Crystal	Space group	Functional	Perceptual lightness L*	Color coordinate a*	CIELAB b*	CIELAB chroma C*
NbMnRuAl	F-43m, cubic	r2SCAN	78	-3	5	6
Pd5PtAu2	Pbam, orthorhombic	r2SCAN	85	2	3	3
Ca2Cu7Zn	P-4m2, tetragonal	r2SCAN	87	3	11	11
La8GeP3Te4	R-3m, rhombohedral	r2SCAN+rVV10	59	-6	-6	9
BaMg2PdAl	P4/mmm, tetragonal	r2SCAN	76	-2	-5	5
Mg8RhGe2	C2/m, monoclinic	r2SCAN	81	1	-4	4
Ce2CoRu3	R-3m, rhombohedral	r2SCAN	84	-1	2	2
W2Ir2PtB5	Imm2, orthorhombic	r2SCAN	75	5	-1	5
Ce2WMoN6	P21/c	r2SCAN	71	0.00	1	1
AgHf2S4	Fd-3m, cubic	r2SCAN	57	-2	-14	14
Mg5Au2Ga	Pbam, orthorhombic	r2SCAN	91	-1	1	1
TiNb	P4/nmm, tetragonal	r2SCAN	77	4	3	5